Crystal	Functional	Remark	Result
tetragonal SrS2(001) on cubic NaBr(100), coincidence cell 2	r2SCAN+rVV10	-	W_sep 0.286 J/m^2; shortest interatomic distance across the interface 2.96 Å; dipole-induced potential shift at the interface 0.00213 eV
P63/mmc Mg(0001) on R-3m KYS2(0001)	r2SCAN+rVV10 with HSE06 band edges	this method failed a lab check: a barrier's change between two metals on one substrate	barrier height Φ_Bn 2.91 eV; barrier height Φ_Bp 0.337 eV